Task: estimate the r2SCAN-D4//ωB97X-D3(BJ) result for the Ta(CH<sub>3</sub>O)<sub>4</sub>(NH<sub>2</sub>)···NH<sub>3</sub> precursor complex on the gas-phase protolysis pathway to Ta(CH<sub>3</sub>O)<sub>3</sub>(NH<sub>2</sub>)<sub>2</sub> + CH<sub>3</sub>OH (singlet spin state) (remark: not checked against measurements).
Answer: ΔH_298 with respect to the isolated reactants -51.3 kJ mol⁻¹

Q: What does harmonic transition-state theory on optB88-vdW//rev-vdW-DF2 give for the elementary step Pt(CH<sub>3</sub>)F<sub>5</sub>* + H* → PtF<sub>5</sub>* + CH<sub>4</sub>* on Pt(111) (remark: the same calculation in rev-vdW-DF2 missed its lab check on barriers; the saddle is only one stage's, and another may be higher; DFT didn't follow the whole path)?
A: The log10 k<sub>fwd</sub> (s⁻¹ per site, unit coverages) at 200 °C is -6.2, the log10 k<sub>fwd</sub> (s⁻¹ per site, unit coverages) at 300 °C is -2.9, the log10 k<sub>fwd</sub> (s⁻¹ per site, unit coverages) at 400 °C is -0.6 and the 300 °C reverse rate constant per site at unit coverages, log10(k/s⁻¹) is -3.4.

Task: estimate the r2SCAN result for an In atom (neighbours O at 2.06, 2.13, 2.14 and 2.32 Å; H at 1.95 Å; nearest metal In at 3.33 Å; 1.95 Å from the defect) at interstitial H (charge -1; as H on metal; nearest metals In at 2.0 Å, In at 2.1 Å, In at 2.1 Å, In at 2.4 Å and In at 4.0 Å) in a-InGaO (In:Ga = 3:1) (remark: not checked against measurements; a learned potential made the glass; usually not the lowest form at this charge; without the cell's charged background, about 0.2 eV higher per unit of positive charge; with the core hole its sign may differ).
Answer: initial-state In 1s core-level binding energy shift relative to the In average in the defect-free film 0.40 eV and change in the atom's initial-state In 1s binding energy on introducing the defect 0.00 eV

Task: estimate the BEEF-vdW on rev-vdW-DF2 geometries result for an ordered monolayer of the sulfonic acid C6H6O3S (R-SO3H → RSO3* + H*, R = phenyl, H* on a surface anion) on bare wurtzite ZnO(10-10) (2.39 molecules per nm², 2 per cell) (remark: this kind of calculation missed its lab check; such changes were mostly too negative).
Answer: change in work function after coating, taken as the vacuum-level step with band bending neglected -0.58 eV

Task: estimate the DD-RSH-CAM result for C substituting for Sb (C<sub>Sb</sub>) in stibnite Sb<sub>2</sub>S<sub>3</sub> [Pnma] (at the 4c position, 5 × S at ⟨d⟩ = 2.70 Å).
Answer: shortest C–S bond length, q = +1 1.69 Å, Δr(C) from the lattice site, q = +1 1.35 Å, shortest C–S bond length, q = 0 1.73 Å, Δr(C) from the lattice site, q = 0 1.25 Å, shortest C–S bond length, q = -1 1.72 Å and Δr(C) from the lattice site, q = -1 1.12 Å

Q: What does DD-PBE0 on HSE06 geometries give for the complex formed by Be substituting for Al and Zr substituting for Al (Be<sub>Al</sub>–Zr<sub>Al</sub>) in AlN (charge +1, spin 1/2, about C1 symmetry, nucleus: Be with 3 N at 1.68 to 1.72 Å, part of the defect, 2.61 Å from the atom with the most spin)?
A: The isotropic hyperfine coupling constant for ⁹Be is 1.07 MHz, the ⁹Be anisotropic hyperfine parameter b (A∥ = a + 2b) is -0.56 MHz, the ⁹Be quadrupole coupling constant is 2.01 MHz and the site spin magnetisation (Voronoi-cell integration) is 0.007 electrons.

Q: What does LC-ωPBE-D3(BJ)/SMD//B3LYP-D4 with no outer waters give for the aqueous equilibrium [Mn(H<sub>2</sub>O)<sub>6</sub>]²⁺ + C<sub>10</sub>H<sub>12</sub>N<sub>2</sub>O<sub>8</sub>⁴⁻ ⇌ [Mn(C<sub>10</sub>H<sub>12</sub>N<sub>2</sub>O<sub>8</sub>)(H<sub>2</sub>O)]²⁻ + 5 H<sub>2</sub>O (ligand, in any protonation state: ethylenediaminetetraacetate) (remark: the same calculation in ωB97M-V/SMD missed its lab check; the method's mean absolute error on like measurements is 10.4 log units)?
A: The log K for binding at 25 °C is 43.4.

Task: estimate the HSE06 result for defect complex of an oxygen vacancy and an added fluorine atom near the a-ZrO<sub>2</sub>/a-Al<sub>2</sub>O<sub>3</sub> heterointerface (0.1 Å deep in a-Al<sub>2</sub>O<sub>3</sub>, measured from interface 1) (remark: one site in one model; not checked against measurements).
Answer: fluorine binding energy (positive when bound, relative to the free atom) for a charge-conserving reaction at q = -1 6.23 eV and energy released on binding a free F atom, with the Fermi level at the conduction-band minimum of amorphous ZrO<sub>2</sub> 6.23 eV

Q: What does LAK on r2SCAN geometries give for a Zn atom (bonded to 5 O at 1.97 to 2.23 Å) in amorphous multicomponent oxide with In, Ga and Zn cations in a mole ratio of 2:1:2 (melt-quench model no. 6, without defects) (remark: such values missed their lab check; a learned potential made the glass)?
A: The ⁶⁷Zn NQCC (C_Q) is -19.3 MHz.

Task: estimate the PBEsol on r2SCAN geometries result for Cr_i in amorphous Si<sub>3</sub>N<sub>4</sub> (in the 0 charge state, mean over the most stable site of each cell) (remark: not checked against measurements; a learned potential made the glass; the guest binds to a flaw of the glass in some cells; the glass settled further in some cells).
Answer: E<sub>sol</sub> vs. bulk Cr 1.12 eV and E<sub>sol</sub> vs. isolated Cr atom -3.63 eV

Task: estimate the r2SCAN result for a Ga atom (bonded to 4 O; 3.78 Å from the defect) at an O vacancy with one H 3.1 Å away (charge -1; as H on metal; the missing O was bonded to 1 In, 2 Ga and 1 Zn; the metals nearest to the vacant site are Zn at 1.6 Å, In at 2.0 Å, Ga at 2.3 Å, In at 3.2 Å and Ga at 3.4 Å) in amorphous InGaZnO4 of low density (5.24 g/cm³) (remark: not checked against measurements; a learned potential made the glass; it may ionize in a larger cell; metals trap two of the electrons, and in HSE06 such forms are almost never as stable as charge +1; without the cell's charged background, about 0.2 eV higher per unit of positive charge; with the core hole its sign may differ).
Answer: initial-state Ga 1s core-level binding energy shift relative to the Ga average in the defect-free film -0.03 eV and change in the atom's initial-state Ga 1s binding energy on introducing the defect -0.01 eV

Q: What does r2SCAN+rVV10 give for the etch step HCl(g) → Cl (on 1 Zr) + H (on 1 O), with the surface's Zr-F, Zr-F and Zr-F formed, and F-Zr, Zr-F and Zr-F parted (HCl splitting its H-Cl bond, starting over Zr and O) on fluorinated m-ZrO<sub>2</sub>(-111) at 18.0 F/nm² (supercell cross-section 1.33 nm²) (remark: the surface is metastable, as it has a lower form; charges from the smooth valence density)?
A: The Bader charge summed over all atoms from the incoming gas in the adsorbed-product configuration is 0.11 e.

Task: estimate the r2SCAN result for an In atom (with a share of the trapped electrons; neighbours O at 2.14, 2.15, 2.26 and 2.42 Å; nearest metal In at 2.84 Å; 2.02 Å from the defect) at an O vacancy holding one H (charge -1; as H on metal; the missing O was bonded to 3 In and 1 Zn; nearest metals In at 1.6 Å, In at 2.0 Å, Zn at 2.3 Å, In at 2.7 Å and In at 3.6 Å) in amorphous In-Zn oxide (In:Zn = 1:3) (remark: such values missed their lab check, which had only other elements; a learned potential made the glass; it may ionize in a larger cell; metals trap two of the electrons, and in HSE06 such forms are almost never as stable as charge +1; the sign means little, as η is near 1).
Answer: nuclear quadrupole interaction constant C_Q(¹¹⁵In) 221 MHz and quadrupole asymmetry parameter η 0.93

Q: What does G0W0@ωB97X-D3(BJ)//ωB97X-D3(BJ) give for gaseous SiPh(OMe)2 (name: dimethoxo(phenyl)silicon) (remark: not checked against measurements)?
A: The E<sub>B</sub> of occupied level 25 (numbered from the HOMO, degenerate levels grouped) is 23.4 eV, the E<sub>B</sub> of occupied level 26 (numbered from the HOMO, degenerate levels grouped) is 26.1 eV, the E<sub>B</sub> of occupied level 27 (numbered from the HOMO, degenerate levels grouped) is 31.0 eV and the E<sub>B</sub> of occupied level 28 (numbered from the HOMO, degenerate levels grouped) is 31.4 eV.

Q: What does DD-PBE0 on HSE06 geometries give for Tc on the Hf site in monoclinic HfO2 [P21/c, #14] (charge 0, spin 3/2, about C1 symmetry, nucleus: Hf with 7 O at 2.05 to 2.27 Å, 3.35 Å from the atom with the most spin)?
A: The site spin magnetisation (Voronoi-cell integration) is 0.006 electrons.

Q: What does r2SCAN ΔSCF on HSE06 geometries give for a Zn atom (bonded to 3 O at 1.84 to 2.02 Å; 3.5 Å from the defect's centre; 0.3 Å into the amorphous In3GaZn2O8 from the interface) at an In vacancy with added 2 H (charge -1; 2.0 Å into the amorphous In3GaZn2O8 from the interface) in a stack of a-Al<sub>2</sub>O<sub>3</sub> on a-In<sub>3</sub>GaZn<sub>2</sub>O<sub>8</sub> (remark: atoms' shifts narrowly missed their lab check; one small model of the interface)?
A: The change in the same atom's Zn 2p binding energy on introducing the defect is -0.20 eV.

Q: What does r2SCAN give for the recoil ejection of H from the surface of (100) germanium substrate, originally bare with buckled dimers in a p(2×2) pattern, that has taken up 1.6 × 10¹⁴ HF/cm² (H recoil perpendicular to and away from the surface, site 0.15 Å below the outermost atom, 1 H–Ge surface bond, cell area 1.28 nm², 0 K) (remark: this method missed its lab check on differences between elements' cohesive energies)?
A: The unrelaxed removal energy of neutral H (all atoms fixed) is 3.14 eV.

Task: estimate the LAK ΔSCF on r2SCAN geometries result for the metal atom (of those within 4 Å) whose 1s level changes most at an O vacancy (charge +2) in amorphous multicomponent oxide with In, Ga and Zn cations in a mole ratio of 1:2:1 (remark: not checked against measurements; a learned potential made the glass; some sites aren't minima in HSE06; some sites include a lasting rearrangement of the glass).
Answer: 1σ spread of the Ga 2p core-level binding-energy shift over 16 sites where that atom is Ga 0.31 eV and 1σ spread of the In 3d core-level binding-energy shift over 6 sites where that atom is In 0.51 eV

Task: estimate the r2SCAN+rVV10 result for (Zn, Ge)-codoped AlN in the rocksalt structure (12.5% and 12.5% of cation sites, respectively) (no applied stress, one SQS realization with cell contents Al<sub>36</sub>Zn<sub>6</sub>Ge<sub>6</sub>N<sub>48</sub>).
Answer: unit-cell volume per cation site 17.07 Å³

Q: What does PBEsol give for Mg at the coincidence-site interface joining W(001) to TiN(001) (0.80 nm² of interface per solute atom, surface cell ratio 8:9, relative rotation 45°, residual TiN strain -0.2% / -0.2%) (remark: the same calculation in r2SCAN missed its lab check; an idealized interface, with no sites tried inside the TiN)?
A: The Rice-Wang strengthening energy per solute atom (positive = strengthening, negative = embrittling), solute remaining on the TiN surface is 1.11 eV.

Q: What does BEEF-vdW on rev-vdW-DF2 geometries give for an ordered monolayer of the silanetriol C11H27NO3Si (O-H* + R-Si(OH)3 → O-Si(OH)2R* + H2O, R = 11-aminoundecyl) on 4H-SiC(0001) surface with 1 ML OH (one per outermost Si atom) (surface density 3.49 molecules per nm², 2 in each cell) (remark: not checked against measurements; on the hexagonally stacked one of this polytype's two terraces; the silanes aren't cross-linked)?
A: The ΔE<sub>rxn</sub> per molecule (vs uncoated surface + gas, negative if favourable) is -0.71 eV.

Q: What does r2SCAN+rVV10 on r2SCAN geometries give for one impact of a neutral 35 eV Ar atom on bare Ru(0001) surface (normal incidence, impact line 0.77 Å from a top Ru atom and 1.30 Å from another Ru atom 2.0 Å below the top, slab at 0 K, at peak force on the projectile) (remark: not checked against measurements; one trajectory, not a mean)?
A: The potential energy relative to the slab at rest and the projectile at infinity is 20.69 eV.

Q: What does HSE06 on r2SCAN geometries give for an O atom (bonded to 3 In; 3.51 Å from the defect) at an O vacancy with one H 4.4 Å away (charge +1; as H on metal; the missing O was bonded to 1 In and 2 Ga; the metals nearest to the vacant site are Ga at 2.1 Å, Ga at 2.5 Å, In at 2.7 Å, In at 3.1 Å and Ga at 3.2 Å) in a-InGaO (In:Ga = 2:1) (remark: such values missed their lab check; a learned potential made the glass)?
A: The C_Q (e²qQ/h) of ¹⁷O is 6.37 MHz.

Task: estimate the B3LYP-D4/C-PCM with no outer waters result for [Bi(NO<sub>3</sub>)<sub>2</sub>(H<sub>2</sub>O)<sub>4</sub>]⁺ dissolved in water (distorted dodecahedral, singlet, ligand bound by 4 O; ligand, in any protonation state: nitrate).
Answer: O–H bond length of the H with the most positive partial charge 0.973 Å, vibrational zero-point energy 335.3 kJ mol⁻¹ and coordination number of Bi 8